Simulation summary

Calculations on Pt<sub>2</sub>CoAl<sub>3</sub> (P4/mmm, No. 123) (+0.75% [110] uniaxial strain) with PBEsol yield a lowest Γ-point phonon frequency excluding acoustic modes (imaginary reported as negative) of 51.37 cm⁻¹. With SevenNet-l3i5 (machine-learned potential), we obtain for MgScCu<sub>2</sub> (Fm-3m, No. 225) ((111) in-plane biaxial strain of -2%) (remark: without LO-TO splitting) a highest phonon wavenumber at q = 0 (without LO–TO splitting) of 267 cm⁻¹. With HSE06, we obtain for YMnPb (P63/mmc) a calculated band gap E<sub>g</sub> of 0.00 eV. With PBEsol, we obtain for Al3BN2P2 (P3m1) a lowest Γ-point phonon frequency excluding acoustic modes (imaginary reported as negative) of 86.55 cm⁻¹.